Computed values

## LuScS<sub>2</sub> (P6<sub>3</sub>/mmc)
PBEsol results
logarithmic mean energy of the phonons that couple: 15.5 meV
product of λ and the phonons' mean square energy: 104 meV²